Simulation summary

[r²SCAN+rVV10 shifted to the HSE06 gap] cubic CsNa₃Sr₄Cl₁₂ (Im3̄, cubic): direct-transition absorption onset at α = 10 × 10⁴ cm⁻¹ = 7.33 eV, absorption coefficient at 589 nm from direct transitions = 0.00 per μm, theoretical maximum power conversion efficiency of a 0.5 μm thick solar cell from direct absorption = 0.0 %
[r²SCAN+U+rVV10 shifted to the HSE06 gap] cubic Cs₂KCrBr₆ (Fm3̄m, cubic): direct-transition absorption onset at α = 10 × 10⁴ cm⁻¹ = 3.69 eV, absorption coefficient at 589 nm from direct transitions = 0.00 per μm, theoretical maximum power conversion efficiency of a 0.5 μm thick solar cell from direct absorption = 1.4 %
[r²SCAN shifted to the HSE06 gap] cubic potassium dodecahydrododecaborate (Fm3̄, cubic): direct-transition absorption onset at α = 10 × 10⁴ cm⁻¹ = 7.77 eV, absorption coefficient at 589 nm from direct transitions = 0.00 per μm, theoretical maximum power conversion efficiency of a 0.5 μm thick solar cell from direct absorption = 0.0 %
[r²SCAN shifted to the HSE06 gap] cubic NaTl₂RhF₆ (Fm3̄m, cubic): direct-transition absorption onset at α = 10 × 10⁴ cm⁻¹ = 6.98 eV, absorption coefficient at 589 nm from direct transitions = 0.00 per μm, theoretical maximum power conversion efficiency of a 0.5 μm thick solar cell from direct absorption = 0.0 %
[r²SCAN shifted to the HSE06 gap] elpasolite K₂NaInF₆: direct-transition absorption onset at α = 10 × 10⁴ cm⁻¹ = 8.38 eV, absorption coefficient at 589 nm from direct transitions = 0.00 per μm, theoretical maximum power conversion efficiency of a 0.5 μm thick solar cell from direct absorption = 0.0 %
[r²SCAN shifted to the HSE06 gap+SOC] Cs2TlYF6 (Fm-3m): direct-transition absorption onset at α = 10 × 10⁴ cm⁻¹ = 5.85 eV, absorption coefficient at 589 nm from direct transitions = 0.00 per μm, theoretical maximum power conversion efficiency of a 0.5 μm thick solar cell from direct absorption = 0.0 %
[r²SCAN+U shifted to the HSE06 gap] cubic YIG (Ia3̄d, cubic): direct-transition absorption onset at α = 10 × 10⁴ cm⁻¹ = 4.14 eV, absorption coefficient at 589 nm from direct transitions = 0.00 per μm, theoretical maximum power conversion efficiency of a 0.5 μm thick solar cell from direct absorption = 0.1 %
[r²SCAN shifted to the HSE06 gap] Cs2RbLuF6 (Fm-3m): direct-transition absorption onset at α = 10 × 10⁴ cm⁻¹ = 10.19 eV, absorption coefficient at 589 nm from direct transitions = 0.00 per μm, theoretical maximum power conversion efficiency of a 0.5 μm thick solar cell from direct absorption = 0.0 %
[r²SCAN shifted to the HSE06 gap] elpasolite Cs₂KInF₆ (Fm3̄m, cubic): direct-transition absorption onset at α = 10 × 10⁴ cm⁻¹ = 8.65 eV, absorption coefficient at 589 nm from direct transitions = 0.00 per μm, theoretical maximum power conversion efficiency of a 0.5 μm thick solar cell from direct absorption = 0.0 %
[r²SCAN shifted to the HSE06 gap] Cs2RbCrH6 (Fm-3m): direct-transition absorption onset at α = 10 × 10⁴ cm⁻¹ = 5.71 eV, absorption coefficient at 589 nm from direct transitions = 0.00 per μm, theoretical maximum power conversion efficiency of a 0.5 μm thick solar cell from direct absorption = 0.0 %
[r²SCAN shifted to the HSE06 gap] cubic BaCaZrSnO₆ (F4̄3m, cubic): direct-transition absorption onset at α = 10 × 10⁴ cm⁻¹ = 6.35 eV, absorption coefficient at 589 nm from direct transitions = 0.00 per μm, theoretical maximum power conversion efficiency of a 0.5 μm thick solar cell from direct absorption = 0.0 %
[r²SCAN+rVV10 shifted to the HSE06 gap] cubic Cs₂NaPuBr₆ (Fm3̄m, cubic): direct-transition absorption onset at α = 10 × 10⁴ cm⁻¹ = 6.05 eV, absorption coefficient at 589 nm from direct transitions = 0.00 per μm, theoretical maximum power conversion efficiency of a 0.5 μm thick solar cell from direct absorption = 0.0 %
[r²SCAN shifted to the HSE06 gap] cubic Ba₃Zn₅Sc₂O₁₁ (F4̄3m, cubic): direct-transition absorption onset at α = 10 × 10⁴ cm⁻¹ = 4.86 eV, absorption coefficient at 589 nm from direct transitions = 0.00 per μm, theoretical maximum power conversion efficiency of a 0.5 μm thick solar cell from direct absorption = 0.0 %
[r²SCAN shifted to the HSE06 gap] NaBa4Am3O12 (Im-3m): direct-transition absorption onset at α = 10 × 10⁴ cm⁻¹ = 4.56 eV, absorption coefficient at 589 nm from direct transitions = 0.00 per μm, theoretical maximum power conversion efficiency of a 0.5 μm thick solar cell from direct absorption = 1.6 %
[r²SCAN+rVV10 shifted to the HSE06 gap] cubic Rb₄CaCd₃Br₁₂ (Im3̄m, cubic): direct-transition absorption onset at α = 10 × 10⁴ cm⁻¹ = 4.46 eV, absorption coefficient at 589 nm from direct transitions = 0.00 per μm, theoretical maximum power conversion efficiency of a 0.5 μm thick solar cell from direct absorption = 1.1 %
[r²SCAN+rVV10 shifted to the HSE06 gap] vacancy-ordered double perovskite K2TiCl6 (Fm-3m): direct-transition absorption onset at α = 10 × 10⁴ cm⁻¹ = 3.76 eV, absorption coefficient at 589 nm from direct transitions = 0.00 per μm, theoretical maximum power conversion efficiency of a 0.5 μm thick solar cell from direct absorption = 1.2 %
[r²SCAN shifted to the HSE06 gap] triclinic AgV₂O₆ (P1̄, triclinic): direct-transition absorption onset at α = 10 × 10⁴ cm⁻¹ = 1.85 eV, theoretical maximum power conversion efficiency of a 0.5 μm thick solar cell from direct absorption = 21.9 %
[r²SCAN+rVV10 shifted to the HSE06 gap] cubic Fr₂NaLuBr₆ (Fm3̄m, cubic): direct-transition absorption onset at α = 10 × 10⁴ cm⁻¹ = 5.84 eV, absorption coefficient at 589 nm from direct transitions = 0.00 per μm, theoretical maximum power conversion efficiency of a 0.5 μm thick solar cell from direct absorption = 0.0 %
[r²SCAN shifted to the HSE06 gap+SOC] cubic Rb₂KIrF₆ (Fm3̄m, cubic): direct-transition absorption onset at α = 10 × 10⁴ cm⁻¹ = 9.23 eV, absorption coefficient at 589 nm from direct transitions = 0.00 per μm, theoretical maximum power conversion efficiency of a 0.5 μm thick solar cell from direct absorption = 0.0 %
[r²SCAN+rVV10 shifted to the HSE06 gap] cubic Fr₂LiYI₆ (Fm3̄m, cubic): direct-transition absorption onset at α = 10 × 10⁴ cm⁻¹ = 4.38 eV, absorption coefficient at 589 nm from direct transitions = 0.00 per μm, theoretical maximum power conversion efficiency of a 0.5 μm thick solar cell from direct absorption = 0.0 %
[r²SCAN shifted to the HSE06 gap] LiSbF4 (P213): direct-transition absorption onset at α = 10 × 10⁴ cm⁻¹ = 6.78 eV, absorption coefficient at 589 nm from direct transitions = 0.00 per μm, theoretical maximum power conversion efficiency of a 0.5 μm thick solar cell from direct absorption = 0.0 %
[r²SCAN shifted to the HSE06 gap+SOC] cubic Rb₂UHfO₆ (Fm3̄m, cubic): direct-transition absorption onset at α = 10 × 10⁴ cm⁻¹ = 4.29 eV, absorption coefficient at 589 nm from direct transitions = 0.00 per μm, theoretical maximum power conversion efficiency of a 0.5 μm thick solar cell from direct absorption = 1.3 %
[r²SCAN shifted to the HSE06 gap+SOC] Rb4CaU3O12 (Im-3m): direct-transition absorption onset at α = 10 × 10⁴ cm⁻¹ = 4.16 eV, absorption coefficient at 589 nm from direct transitions = 0.00 per μm, theoretical maximum power conversion efficiency of a 0.5 μm thick solar cell from direct absorption = 1.2 %
[r²SCAN+U shifted to the HSE06 gap] Rb2NaCrF6 (Fm-3m): direct-transition absorption onset at α = 10 × 10⁴ cm⁻¹ = 8.61 eV, absorption coefficient at 589 nm from direct transitions = 0.00 per μm, theoretical maximum power conversion efficiency of a 0.5 μm thick solar cell from direct absorption = 0.0 %